{"formula": "Cs", "sg": "Fm-3m", "case": "(110) surface, ending in half a plane of Cs over Cs", "xc": "r²SCAN", "specific surface energy [J/m²]": 0.08}